| formula | symmetry | method | remark | result |
|---|---|---|---|---|
| ZnRh₂Ni₂ | I4/mmm | r2SCAN | the magnetic order is undecided | total magnetic moment per atom 0.58 μB/atom |
| Au₅BO₄ | P-1 | r2SCAN | - | cell volume per atom 14.7 A^3/atom |